DFT results

r²SCAN run on NbLaSrBaO6 (#8) finished: density ρ = 5.854 g/cm^3, nearest-neighbor distance averaged over all atoms = 2.158 angstrom, lattice parameter along the a axis = 10.36 angstrom, lattice parameter b = 6.039 angstrom, c-axis length = 6.096 angstrom, lattice parameter β (conventional cell) = 124.7 degrees
r²SCAN run on LiNbIrTl (F-43m) finished: density ρ = 12.69 g/cm^3, nearest-neighbor distance averaged over all atoms = 2.763 angstrom, lattice parameter along the a axis = 6.381 angstrom, mean bond length between the Tl site and its 8 nearest neighbours = 2.763 angstrom
r²SCAN run on PtV2Si2 (P4/mbm) finished: density ρ = 8.773 g/cm^3, nearest-neighbor distance averaged over all atoms = 2.397 angstrom, lattice parameter along the a axis = 6.196 angstrom, c-axis length = 3.482 angstrom, mean bond length between the V site and its 13 nearest neighbours = 2.783 angstrom
GGA-PBEsol run on LiRb2Sb (#216) finished: density ρ = 3.791 g/cm^3, nearest-neighbor distance averaged over all atoms = 3.493 angstrom, lattice parameter along the a axis = 8.067 angstrom, mean bond length between the Rb site and its 8 nearest neighbours = 3.493 angstrom